Pt at a substitutional site in diamond cubic Si (Fd-3m) (charge -1, spin 1/2, about C1 symmetry, nucleus: Pt with 4 Si at 2.31 to 2.34 Å, part of the defect and with the most spin) was studied in HSE06 (remark: transition-metal guests' couplings missed their lab check; not the lowest state that a search found; the ground state is unsure; much of the isotropic part may be the PAW potential's error; the orbital term is left out, and may be large), where its principal ¹⁹⁵Pt hyperfine value (smallest in size) equals 243 MHz, its principal ¹⁹⁵Pt hyperfine value (middle in size) equals -431 MHz, its principal ¹⁹⁵Pt hyperfine value (largest in size) equals -735 MHz and its core-polarization part of the isotropic ¹⁹⁵Pt hyperfine coupling equals -138 MHz.